Q: What does r2SCAN+rVV10 give for Sr2ZnBiAs in Cmc21?
A: The rms displacement along one axis at 0 K (Sr) is 0.046 Å, the rms displacement along one axis at 0 K (Zn) is 0.051 Å, the rms displacement along one axis at 0 K (Bi) is 0.036 Å and the rms displacement along one axis at 0 K (As) is 0.044 Å.

Task: estimate the r2SCAN+rVV10 result for laitakarite (Bi4Se3) in R-3m.
Answer: rms displacement along one axis at 0 K (Bi) 0.038 Å and rms displacement along one axis at 0 K (Se) 0.046 Å

Task: estimate the r²SCAN result for La5Y3O12 in I212121.
Answer: rms displacement along one axis at 0 K (La) 0.032 Å, rms displacement along one axis at 0 K (Y) 0.035 Å and rms displacement along one axis at 0 K (O) 0.058 Å

Q: What does r²SCAN give for Ca2MnAs2 in Ibam?
A: The rms displacement along one axis at 0 K (Ca) is 0.054 Å, the rms displacement along one axis at 0 K (Mn) is 0.046 Å and the rms displacement along one axis at 0 K (As) is 0.044 Å.

Task: estimate the r²SCAN result for PrNi2B2C in I4/mmm.
Answer: rms displacement along one axis at 0 K (Pr) 0.032 Å, rms displacement along one axis at 0 K (Ni) 0.040 Å, rms displacement along one axis at 0 K (B) 0.060 Å and rms displacement along one axis at 0 K (C) 0.056 Å

Task: estimate the r²SCAN result for IrPS in P213.
Answer: rms displacement along one axis at 0 K (Ir) 0.024 Å, rms displacement along one axis at 0 K (P) 0.039 Å and rms displacement along one axis at 0 K (S) 0.040 Å

Task: estimate the r²SCAN result for Ca3MoO6 in R-3.
Answer: rms displacement along one axis at 0 K (Ca) 0.046 Å, rms displacement along one axis at 0 K (Mo) 0.032 Å and rms displacement along one axis at 0 K (O) 0.057 Å

Q: What does r²SCAN give for Ga2SiSe in I-42d?
A: The rms displacement along one axis at 0 K (Ga) is 0.046 Å, the rms displacement along one axis at 0 K (Si) is 0.050 Å and the rms displacement along one axis at 0 K (Se) is 0.042 Å.

Q: What does r²SCAN give for Ca6VN5 in P63/mcm?
A: The rms displacement along one axis at 0 K (Ca) is 0.050 Å, the rms displacement along one axis at 0 K (V) is 0.041 Å and the rms displacement along one axis at 0 K (N) is 0.064 Å.

Q: What does r²SCAN give for Ca6Sn2NH in Fm-3m?
A: The rms displacement along one axis at 0 K (Ca) is 0.055 Å, the rms displacement along one axis at 0 K (Sn) is 0.041 Å, the rms displacement along one axis at 0 K (N) is 0.058 Å and the rms displacement along one axis at 0 K (H) is 0.153 Å.

Task: estimate the r²SCAN result for NbPd2 in Immm.
Answer: rms displacement along one axis at 0 K (Nb) 0.035 Å and rms displacement along one axis at 0 K (Pd) 0.035 Å

Q: What does r2SCAN+rVV10 give for Mg3MnSe4 in Pmn21?
A: The rms displacement along one axis at 0 K (Mg) is 0.061 Å, the rms displacement along one axis at 0 K (Mn) is 0.052 Å and the rms displacement along one axis at 0 K (Se) is 0.047 Å.